DFT results

Ge(Si3+ site)-O-Si4+ migration pathway of bismuth in Si(111)/SiO2 interface structure A (strain -3.8%, across #33, Si-O-Si = 149 deg) | r²SCAN (VASP, on a learned potential's structure, spin orbit: False) | defect formation energy E_form, taking the atom in crystalline silicon as the reference 1.52 eV | energy difference for the hop (final minus initial) 5.84 eV
O migration along the O–Si⁴⁺–O path at the Si(001)/SiO2 interface (model B, around site 9, Si–O–Si angles 137° and 151°) | PET-MAD (a learned potential) | energy difference for the hop (final minus initial) 0.0953 eV | migration barrier height ΔEm 1.05 eV
O* on Sc(0001) | r²SCAN (our DFT code, free layers: 2, k points: 12, layers: 4) | O adsorption energy at 1/4 ML coverage -6.84 eV | adsorption energy of oxygen on increasing the coverage from 1/4 to 1/2 ML -6.78 eV | adsorption energy E_ads of the O added between 1/2 and 1 ML -6.71 eV | work function shift at 1/4 ML coverage -0.04 eV
Se for Si in the film (site 4, with 6 Ti and 1 Si as neighbours) at a contact of amorphous Ti0.50Si0.50 on Si, sample 6 | r²SCAN (VASP, unrelaxed) | dopant segregation energy referenced to the bulk -2.98 eV | n-SBH change -0.100 eV
SiH(NH2) + H3Si–SiH3 insertion reaction | OrbMol (a learned potential, on PBE0 structures) | activation barrier for insertion 43.63 kJ/mol | energy change of the reaction -134.02 kJ/mol | S–T splitting of the inserting fragment 185.13 kJ/mol
As for Ge in plane 1 (site 2, with 2 Ge and 2 Si as neighbours) at a contact of amorphous Ti0.50(Si,Ge)0.50 on Si0.5Ge0.5, sample 7 | PET-MAD (a learned potential, unrelaxed) | dopant segregation energy referenced to the bulk -0.141 eV
2-fold supercell of a Σ3(112) molybdenum grain boundary containing a monovacancy at the most compressed site | PET-MAD (a learned potential) | grain boundary segregation energy per defect -0.173 eV | γGB 2.21 J/m2 | excess volume Vex 0.447 Å
the insertion of P(NH2) into H3Si-SiH3 | MP2 (PySCF) | activation barrier for insertion 8.47 kJ/mol | energy change of the reaction -231.81 kJ/mol | S–T splitting of the inserting fragment -13.29 kJ/mol
a Σ17(530) grain boundary in Mo with O in hole 2 | LDA (CP2K, unrelaxed, minimal basis) | area-specific resistance (ASR) 0.5589 fΩ m²
O hopping along NH(for O)-Si⁴⁺-CH2(for O) in amorphous SiO2, model D (around 18: Si-O-Si 116° and 148°) | PET-MAD (a learned potential) | energy difference for the hop (final minus initial) -1.32 eV | migration barrier height ΔEm 3.47 eV
O* on strained W(110) (ε = +0.8%) | PET-MAD (a learned potential) | O adsorption energy at 1/4 ML coverage -4.84 eV | adsorption energy of oxygen on increasing the coverage from 1/4 to 1/2 ML -5.00 eV | adsorption energy E_ads of the O added between 1/2 and 1 ML -4.39 eV | perpendicular O vibrational frequency at 1/4 ML 495 1/cm
a-Ti0.50Si0.50/Si interface model 3 with P_Si in plane 4 (site 1, 4 Si in the first shell) | a tunnelling model on HSE06 + SOC | log₁₀[ρc/(Ω cm²)] -9.51